Calculations on the neutral O self-interstitial (O_i) in BaIr2O6 (P-31m, No. 162) (27-atom cell, from the pure elements) with TM (remark: doubtful: it includes the strain energy of another functional's geometry) yield a formation energy of 0.7 eV. Calculations on a neutral Al vacancy defect (v_Al) (site 2 of 3) in ordered In0.5Al1.5BP3 (P3m1, No. 156) (36-atom cell, from the pure elements) with r²SCAN yield a formation energy of 4.3 eV. Calculations on a neutral N vacancy defect (v_N) (next to 1 Al, 3 Sc and 2 Y) in YSc3Al2N6 (C2/m, No. 12) (36-atom cell, from the pure elements) with GGA-PBEsol yield a formation energy of 3.4 eV. Calculations on a neutral Au-on-Mn antisite defect (Au_Mn) in NbMnAu2 (P4/mmm, No. 123) (32-atom cell, from the pure elements) with HSE (remark: doubtful: it includes the strain energy of another functional's geometry) yield a formation energy of 0.4 eV. With MACE-MPA-0 (machine-learned potential), we obtain for a neutral In-on-Al antisite defect (In_Al) (next to 3 P and 1 Sb) in ordered In0.5Al0.5P0.5Sb0.5 (R3m, No. 160) (32-atom cell, from the pure elements) a formation energy of 0.1 eV. With SOGGA, we obtain for a neutral Bi vacancy defect (v_Bi) in In2BiSbTe4 (P2/m, No. 10) (32-atom cell, from the pure elements) (remark: doubtful) a formation energy of 0.4 eV. With r²SCAN, we obtain for a neutral P-on-Ga antisite defect (P_Ga) (next to 2 P and 2 Sb) in ordered GaP0.625Sb0.375 (R3, No. 146) (32-atom cell, from the pure elements) a formation energy of 1.8 eV. Calculations on the neutral Pd self-interstitial (Pd_i) in SrPd4Si2 (P4_2/mnm, No. 136) (28-atom cell, from the pure elements) with HSE (remark: doubtful: it includes the strain energy of another functional's geometry) yield a formation energy of 1.7 eV.